bare Re(0001), ordered monolayer of the carboxylic acid C13H26O2 (R-COOH → RCOO* + ½ H2, R = dodecyl), 5.08 molecules per nm², 1 per cell / optB88-vdW on rev-vdW-DF2 geometries (remark: not checked against measurements) / reaction energy per molecule relative to the uncoated surface and gas-phase molecules (negative = favorable): -2.82 eV
rutile (TiO2), Os-for-Ti substitution (OsTi), charge -1, spin 1/2, about C2h symmetry, nucleus: O with 2 Ti at 1.94 to 1.95 Å and 1 Os at 2.00 Å, 2.0 Å from the atom with the most spin, mean of 2 alike / HSE06 / a_iso(¹⁷O): 2.36 MHz / anisotropic ¹⁷O hyperfine coupling constant b (A∥ = a + 2b): -5.25 MHz / ¹⁷O NQCC: -3.17 MHz / electric field gradient asymmetry parameter: 0.36 / Voronoi spin population of the atom: 0.043 electrons / p contribution to the site's PAW-sphere spin magnetisation: 0.018 electrons
pseudomorphic Si0.75Ge0.25(001)-2×1 on the Si lattice (−1.0% strain), with co-adsorbed H on sites surrounding the reaction site, reaction Cl* + H* → HCl(g) (recombinative desorption) at neighbouring atoms of two dimers in one row (Si-Cl and Ge-H), 2.36 nm² simulation cell / RPBE//r²SCAN+rVV10 (remark: not checked against measurements; one random arrangement of the alloy) / reaction energy to the separated products: 2.43 eV / reaction energy to the adsorbed products, before desorption: 2.54 eV / product desorption energy: -0.11 eV
V2N (space group P-31m), oxygen trapped by the vanadium vacancy, O with 5 V and 2 N neighbors / r²SCAN (remark: not checked against measurements) / Eb of interstitial O to the vacancy (no ZPE, Eb > 0 for attraction): 1.06 eV / ZPE-corrected binding energy of interstitial oxygen to the vacancy (positive for attraction): 1.06 eV
V_O + 2H defect close to the orthorhombic Hf0.5Zr0.5O2(100)/amorphous SiO2 interface, orthorhombic Hf0.5Zr0.5O2 side, distance to interface 1 = 1.8 Å / HSE06 (remark: one site in one model) / integrated spin density in charge state -2: 0.00 μ_B
a shorted capacitor of polar (Pca21) HfO2 (001) between Si-ended CoSi2(001) electrodes, 8 cation planes thick, fluorite-type CoSi2 strained to fit the film, abrupt single-domain model, polarization counted from cubic fluorite / PBEsol on r²SCAN+rVV10 geometries (remark: not checked against measurements; the electrode is strained by up to 5.6%) / out-of-plane E-field in the film (negative if depolarizing): 0.0 MV/cm
bare W(110) surface, ordered monolayer of the alcohol C10H5F17O (R-OH → RO* + ½ H2, R = 1H,1H,2H,2H-perfluorodecyl), 1-molecule cell, 3.54 molecules/nm² / optB88-vdW on rev-vdW-DF2 geometries (remark: this kind of calculation missed its lab check; such changes were mostly too negative; noisy by about 0.05 eV) / WF shift vs. uncoated substrate: -0.01 eV
attack of two HF on the Si–O bond of Si(NH2)3–OSiH3 (SiON cluster model) in water, reactants plus 3 explicit H2O, preformed etchant complex conc. 1 M, associative mechanism / r²SCAN-D4/SMD//B3LYP-D4 (remark: this method missed its lab check) / Gibbs energy ΔG at 25 °C of the third intermediate (an adduct) referenced to infinitely separated reactants: -115.6 kJ/mol / G_rel of the 4th TS (Si–O bond-breaking step, 25 °C, separated reactants as reference): -43.8 kJ/mol / ΔGPC relative to isolated reactants (T = 25 °C): -94.7 kJ/mol
sinoite (Si2N2O), Sc-for-Si substitution (ScSi), charge +1, spin 1, about C1 symmetry, nucleus: Sc with 1 O at 1.85 Å and 4 N at 1.97 to 2.87 Å, part of the defect, 2.17 Å from the atom with the most spin / DD-PBE0 on HSE06 geometries (remark: not checked against measurements; the sign means little, as η is near 1) / scandium-45 quadrupole coupling constant (QCC): 50.4 MHz
MgZnSe2 (space group P-4m2), Rh-for-Mg substitution (RhMg), atomically ordered alloy / r²SCAN+rVV10 with HSE06 band edges (remark: such peaks were too low in GaN) / PL peak position for radiative electron capture by the +1 charge state: 1.81 eV
α-cristobalite SiO2(101) surface with 4.9 single silanol groups per nm², band of the O-H stretch of weakly hydrogen-bonded OH bonded to Si (the higher in wavenumber of 2 such; one mode per cell) at the reacting site before the step Mg-O-H* + Hf(NMe2)4 → Mg-O-Hf(NMe2)3* + HNMe2 (earlier: MgCp2 binds at O-H and loses Cp as CpH, then H2O replaces the grafted group's Cp with OH, releasing CpH), slab model with a cell area of 1.6 nm² / PBEsol (remark: other bonds also changed, which the equation doesn't show) / average length of the bonds undergoing the stretching vibration: 0.983 Å
O2 adsorbed on Al-terminated Ni2Al3(10-11) / RPBE//rev-vdW-DF2 (remark: the same calculation in rev-vdW-DF2 missed its lab check; some starts fell apart, so it may be short-lived) / E_ads (negative if bound): -3.30 eV / formation energy (reference species: H2O(g), H2(g)): 1.43 eV
oxygen vacancy with incorporated sulfur near the interface between amorphous Al2O3 and the amorphous In3GaZn2O8 beneath it, at a depth of 0.4 Å in amorphous In3GaZn2O8 from interface 1 / HSE06 (remark: one site in one model; a metastable level; the glass itself may hold the carrier; the passivant doesn't stay bonded at the defect; includes a wider rearrangement of the stack; an unsure charge correction; its depth differs with its charge; this method missed its lab check) / thermodynamic charge-state transition energy (+6/+5) measured from the valence band top of amorphous In3GaZn2O8: 2.24 eV / thermodynamic charge-state transition energy (+5/+4) measured from the valence band top of amorphous In3GaZn2O8: 1.65 eV
0.781 at.% S-substituted Si (Fd-3m, impurity density 3.9×10²⁰ cm⁻³), periodically repeated neutral dopants, lattice constants fixed at the undoped r2SCAN values, no SOC / HSE06 on r²SCAN geometries (remark: not checked against measurements; its carriers are neither clearly free nor bound) / energy separation of filled and empty bands in the doped crystal at the calculated k-points: 0.157 eV
gas-phase ligand exchange Ir(CH2CHCHCH2)Cp + AlCl3 → Ir(CH2CHCHCH2)Cl + AlCpCl2 / ωB97X-D3(BJ) / relative entropy ΔS of the singlet TS in step 1 of 2 at 298 K and 1 bar (separated reactants as zero): -177.8 J/(mol K) / zero-point part of the activation enthalpy with respect to the separated reactants in step 1 of the 2-step singlet mechanism: 0.5 kJ/mol
amorphous InGaZnO4 with a surface OH density of 6.9 nm⁻², band of the C-H stretch of CH bonded to two C and O (one mode per cell) at the reacting site after the step O-AlMe(OiPr)* + H2O → O-Al(OH)(OiPr)* + CH4 (earlier: AlMe2(OiPr) monomer binds at O-H and loses Me as CH4), slab model with a cell area of 1.2 nm² / PBEsol (remark: one small patch, and a learned potential made the glass; the product may have lower forms) / average length of the bonds undergoing the stretching vibration: 1.108 Å